First-principles data

We ran HSE06 on La2ZnO4 [Cmce] and found that its calculated E_g^dir is 3.28 eV.

We ran HSE06 on LuBi2O4Cl [P4/mmm] and found that its calculated E_g^dir is 2.77 eV and its calculated band gap including spin-orbit coupling is 2.28 eV.

We ran HSE06 on Zr3TiO8 [I-42m] and found that its calculated E_g^dir is 5.22 eV.

When TlSbSeS [P-1] is calculated with r²SCAN+rVV10, the calculated E_g^dir is 1.32 eV.

When SrLu2O4 [Pnma] is calculated with HSE06, the calculated E_g^dir is 5.30 eV and the calculated band gap including spin-orbit coupling is 5.28 eV.

When Ca3Al2O6 [R-3] is calculated with HSE06, the calculated E_g^dir is 4.99 eV.

We ran HSE06 on MgHg2Se2S [Cmc21] and found that its calculated E_g^dir is 1.28 eV.

When Ag2MgSiSe3S [Cm] is calculated with HSE06, the calculated E_g^dir is 1.99 eV and the calculated band gap including spin-orbit coupling is 1.90 eV.

When Tl2Cu2SnTe4 [Fmm2] is calculated with r²SCANh, the calculated E_g^dir is 0.97 eV, the calculated band gap including spin-orbit coupling is 0.69 eV, the ρ_calc is 7.36 g/cm3 and the formation energy with respect to competing phases is 12 meV/atom.

When Sr3Sc4O9 [R3] is calculated with r²SCAN0, the calculated E_g^dir is 6.15 eV, the ρ_calc is 4.50 g/cm3 and the formation energy with respect to competing phases is 46 meV/atom.

We ran HSE06 on AgCu2SbSe4 [I-42m] and found that its calculated E_g^dir is 0.28 eV and its calculated band gap including spin-orbit coupling is 0.21 eV.

We ran HSE06 on BaY2S4 [Pnma] and found that its calculated E_g^dir is 2.65 eV and its calculated band gap including spin-orbit coupling is 2.64 eV.

When HgZnO2 [R-3m] is calculated with HSE06, the calculated E_g^dir is 2.32 eV.

We ran HSE06 on Y5ScN6 [C2/m] and found that its calculated E_g^dir is 1.56 eV, its calculated band gap including spin-orbit coupling is 1.03 eV, its ρ_calc is 5.66 g/cm3 and its formation energy with respect to competing phases is 35 meV/atom.

We ran HSE06 on Cs2HfO3 [Cmcm] and found that its calculated E_g^dir is 5.53 eV.

We ran HSE06 on BaZn2O3 [Immm] and found that its calculated E_g^dir is 3.68 eV, its ρ_calc is 6.57 g/cm3 and its formation energy with respect to competing phases is 44 meV/atom.